Computed values

We ran DFT (r2SCAN) on a complex of a F-for-O substitution and a F-for-O substitution in ZrSiO4 in I41/amd and found that its E(d = 4.93 Å) − E(nearest pair) for q = +2 (lowest found) is -0.03 eV.
We ran DFT (r2SCAN) on a complex of a substitutional In dopant and a substitutional Al dopant in diamond-cubic Ge in Fd-3m and found that its E(d = 4.01 Å) − E(nearest pair) for q = -2 (lowest found) is -0.49 eV, its E(d = 4.71 Å) − E(nearest pair) for q = -2 (lowest found) is -0.55 eV and its E(d = 5.68 Å) − E(nearest pair) for q = -2 (lowest found) is -0.56 eV.